| compound | space group | case | method | remark | result |
|---|---|---|---|---|---|
| Ba3SnTe4 | No. 221 | - | DFT (LDA) | - | θ_D from elastic constants 177.2 K |
| Ca4As2BrI | No. 166 | - | hybrid DFT (HSE06) | - | calculated band gap 2.23 eV |
| paramontroseite VO2 | Pnma | -1.2% biaxial strain in the (010) plane | HSE12s | - | maximum site-projected spin moment 0.880 μ_B; strain energy 2.762 meV/atom; average of the two in-plane principal stresses (tension taken as positive) -3.236 GPa |
| YSc2GaN4 | Cmmm | -2.4% biaxial strain in the (001) plane | rSCAN | - | calculated band gap 0.71 eV |
| SrLiAs | No. 187 | - | DFT (r2SCAN) | - | average electron effective mass 0.78 m_0 |
| Cs2PbCl4Br2 | No. 139 | - | r2SCAN+D3(BJ) | doubtful: it includes the strain energy of another functional's geometry | E_form -1.62 eV atom⁻¹ |
| CdPb3Sn2S6 | No. 6 | under 3 GPa | DFT (PBEsol) | without LO-TO splitting | maximum zone-center phonon frequency (no LO-TO splitting) 257 cm-1 |
| Cd5STe4 | No. 160 | lattice parameters set to Hg5STe4 values | MS-B86bl | - | calculated minimum vertical band gap 0.543 eV |
| LaGaAl3 | No. 107 | - | DFT (PBEsol) | - | calculated band gap 0.00 eV |
| kotulskite (PdTe) | No. 194 | (10-10) biaxial strain, ε = +1.2% | DFT (r2SCAN) | - | DOS within ~0.2 eV of E_F 0.516 states/eV per atom; average electron speed at the Fermi level 5.695 10⁵ m/s; free-carrier plasma energy averaged over all directions 5.613 eV; bulk resistivity × MFP, directional mean 11.11 10⁻¹⁶ Ω m²; strain energy 1.807 meV/atom; average of the two in-plane principal stresses (tension taken as positive) 1.116 GPa |
| Ti3Ru | No. 71 | - | r2SCAN+SOC | - | DOS within ~0.2 eV of E_F 1.004 states/eV per atom |
| Mo2InGaO8 | No. 44 | - | DFT (r2SCAN) | without LO-TO splitting | maximum zone-center phonon frequency (no LO-TO splitting) 743 cm-1 |